First-principles data

cubic CsPbBr3 in Pm-3m
functional: PBE+D3(BJ)
remark: doubtful: it includes the strain energy of another functional's geometry
E_form: -1.50 eV per atom

AgTaO3 in Pm-3m
functional: DFT-PBE
E_form: -1.96 eV per atom

InGaAlAs3 in Pm, 1 + 1 superlattice
functional: DFT-PBEsol
E_form: -0.30 eV per atom

NaLiAl2S4 in P3m1, 2 + 2 superlattice
functional: DFT-PBE
E_form: -1.05 eV per atom

SrSeS in Cmme, #67, 2/2 superlattice
functional: DFT-r2SCAN
E_form: -1.49 eV per atom

ordered Cd0.75Zn0.25S0.5Te0.25Se0.25 in Pm, #6, 1/1 superlattice
functional: WC
E_form: -0.53 eV per atom

Hf3Zr3AlSn in R-3, #148, 2/2 superlattice
functional: DFT-PBEsol
E_form: -0.28 eV per atom

MgI2, 2D sheet
functional: revPBE
remark: doubtful: it includes the strain energy of another functional's geometry
E_form: -1.11 eV per atom

AlBNP in P3m1, #156
functional: DFT-PBE
E_form: -0.74 eV per atom

Zr2NiPtGe2 in P-4m2, #115, 3/3 superlattice
functional: DFT-PBE
remark: doubtful: it includes the strain energy of another functional's geometry
E_form: -0.84 eV per atom

ordered Mo0.5W0.5SeTe in P3m1, #156, 2/2 superlattice
functional: MACE-MPA-0+D3(BJ) (machine-learned potential)
E_form: -0.39 eV per atom

ordered Ga0.5Al0.25In0.25As0.5Sb0.5 in Pm, #6, 3/3 superlattice
functional: DFT-PBEsol
E_form: -0.19 eV per atom